Crystal	Space group	System	Theory	Result
TaMoIrCo5	Amm2	+3% biaxial strain in the (001) plane	PBE	density of states within about 0.2 eV of the Fermi energy 0.827 states/eV per atom; spin polarisation of the electronic states near the Fermi level -3.10 %; highest spin magnetic moment among all atomic sites 0.843 Bohr magnetons; strain energy Es 30.58 meV per atom; average in-plane stress (tensile positive) 12.76 GPa
Zr4AlN3	P63/mmc	-	MACE-MPA-0 (machine-learned potential)	elastic stiffness coefficient c44 112.0 GPa
WMoC	P3m1	-4.5% uniaxial strain along [1-100]	PBEsol	mean transverse normal strain 1.245 %
Al3B5N8	Pmm2	at 1.5 GPa	rev-vdW-DF2	a 5.444 angstrom; lattice constant b 6.014 angstrom; lattice constant c 4.822 angstrom; D_calc 2.598 g cm⁻³; average nearest-neighbor distance 1.517 angstrom; distance from boron to the closest atom in its first coordination shell 1.386 angstrom
Al4P3Sb	Amm2	-	r²SCAN	V/N 23 Å³ per atom
PbCdGeS4	I-4	-	PBE0@PBE	calculated minimum vertical band gap 3.846 eV
MgCdZn2O4	Amm2	+1.5% uniaxial strain along [010], other dimensions held	PBE	hole effective mass (harmonic mean over directions) 0.512 m_e; strain energy Es 1.320 meV per atom; stress along the uniaxial loading direction (positive for tension) 2.119 GPa
GeSi2O6	C2	-	GLLB-SC	calculated VBM–CBM gap 7.9 eV